{"compound": "amorphous InGaZnO4 generated with a cooling rate of 3 K/ps", "system": "O atom (bonded to 1 Ga and 3 Zn; 3.40 Å from the defect) at an O vacancy holding one H (charge +1; as H on metal; the missing O was bonded to 2 In and 1 Zn; nearest metals Zn at 2.1 Å, In at 2.1 Å, In at 2.1 Å, Ga at 3.0 Å and Zn at 3.5 Å)", "method": "DFT (r2SCAN)", "remark": "not checked against measurements; a learned potential made the glass; without the cell's charged background, about 0.2 eV higher per unit of positive charge; with the core hole its sign may differ", "O 1s XPS binding energy shift (initial-state approximation) referenced to the mean of all O sites in the defect-free film [eV]": 0.33, "initial-state O 1s core-level binding energy shift relative to the same atom in the defect-free structure [eV]": 0.03}